DFT results

optB88-vdW gives TiSb2P2 in Amm2 (remark: doubtful: it includes the strain energy of another functional's geometry) an enthalpy of mixing ΔH_mix from the Cmmm end members TiP4 and TiSb4 of 34.53 meV per atom.